DFT results

Crystal  Symmetry  Theory  Calculated density [g/cm³]  Formation energy ΔE_cp relative to the most competing phases [meV atom⁻¹]  Cohesive energy [eV/atom]  DOS at the Fermi level [per eV per atom]
LaPd₆Si₃  P2₁/m  r2SCAN  8.77  18  5.05  0.42